{"compound": "La2RhBr2", "space_group": "P-3m1", "method": "r²SCAN+D4", "enthalpy of formation [eV atom⁻¹]": -1.54}
{"compound": "wurtzite cadmium selenide", "method": "r²SCAN+rVV10", "enthalpy of formation [eV atom⁻¹]": -0.73, "observed": "formation enthalpy = -142.6 kJ/mol (α, 298.15 K, Knudsen/torsion effusion)"}
{"compound": "Y3GaO", "space_group": "Cmcm", "method": "r²SCAN", "enthalpy of formation [eV atom⁻¹]": -1.58}
{"compound": "CuHgTeI", "space_group": "Pna21", "method": "r²SCAN", "enthalpy of formation [eV atom⁻¹]": -0.21}
{"compound": "thiospinel Ni2CoS4", "method": "r²SCAN", "enthalpy of formation [eV atom⁻¹]": -0.49}
{"compound": "chalcopyrite BeSiAs2", "method": "HSE", "enthalpy of formation [eV atom⁻¹]": -0.29}
{"compound": "Ba3In intermetallic", "space_group": "P63/m", "method": "GGA-PBEsol", "enthalpy of formation [eV atom⁻¹]": -0.28}
{"compound": "zirconium molybdenum nitride ZrMoN2", "space_group": "P63/mmc", "method": "r²SCAN+rVV10", "enthalpy of formation [eV atom⁻¹]": -1.02}